MgMoIr₂ (space group P4/mmm) by DFT (r2SCAN) => density of states within about 0.2 eV of the Fermi level 0.542 states/eV per atom, mean Fermi velocity 6.174 10⁵ m/s, Drude plasma energy (mean over directions) 6.810 eV, Drude plasma energy (in the basal plane) 6.639 eV, Drude plasma energy (along c) 7.139 eV, resistivity times mean free path, ρλ (mean over directions) 7.916 10⁻¹⁶ Ω m²
TaW₃ (space group P2/m) by HSE03+SOC => density of states within about 0.2 eV of the Fermi level 0.265 states/eV per atom, mean Fermi velocity 7.891 10⁵ m/s
HfPdSi (space group C2/m) by SCAN => density of states within about 0.2 eV of the Fermi level 0.357 states/eV per atom
Mg₃Pt₂AuGa₃ (space group P-62m) by DFT (LDA) (remark: doubtful) => density of states within about 0.2 eV of the Fermi level 0.350 states/eV per atom
InSnSb (space group P3m1) by DFT (LDA) => density of states within about 0.2 eV of the Fermi level 0.399 states/eV per atom, mean Fermi velocity 8.868 10⁵ m/s
WC-type MoP, +1.2% shear strain between [11-20] and [0001] by WC => density of states within about 0.2 eV of the Fermi level 0.407 states/eV per atom, mean Fermi velocity 6.020 10⁵ m/s
hcp Au (space group P6₃/mmc), -1% uniaxial strain along [11-20] by OFR2 => density of states within about 0.2 eV of the Fermi level 0.291 states/eV per atom, mean Fermi velocity 13.26 10⁵ m/s
ordered Zr₀.₅Ti₁.₅Ge (space group I4mm) by DFT (LDA) => density of states within about 0.2 eV of the Fermi level 0.875 states/eV per atom